Computed values

DFT-LDA predicts that a monoclinic gallium sesquioxide(001) slab (5.6 Å film) has an ionisation energy of 7.07 eV.